gas-phase ligand exchange between Sn(C₂H₅)Cl and Zn(C₂H₅)₂ to form Sn(C₂H₅)₂ and Zn(C₂H₅)Cl | ωB97X-D3(BJ) | internuclear separation of the reacting Sn–Cl bond in the first reactant 2.37 angstrom | Mayer's bond order for the reacting tin-chlorine bond in the first-listed reactant 0.95 | Hirshfeld charge q_Sn in reactant 1 0.41 e | second reactant's reacting Zn–C bond length 1.96 angstrom | Mayer bond order of the second reactant's reacting zinc–carbon bond 0.97 | Hirshfeld charge on Zn in the second reactant 0.48 e